DFT results

gas-phase dissociative ionization e⁻ + AlMe(iPr) → AlMe + iPr⁺ + 2 e⁻ by r2SCAN-D4//ωB97X-D3(BJ) (remark: not checked against measurements) => Eth (thermochemical, 0 K) 8.91 eV